crystal & space group & system & functional & remark & binding energy E$_b$ in the most energetically favorable arrangement identified (positive values indicate attraction) [eV] \\
\hline
molybdenum & Im-3m, #229 & pair of substitutional tungsten (replacing molybdenum) and interstitial carbon atoms, 108-atom host supercell & RPBE on rescaled r2SCAN geometries & not checked against measurements & 0.013 \\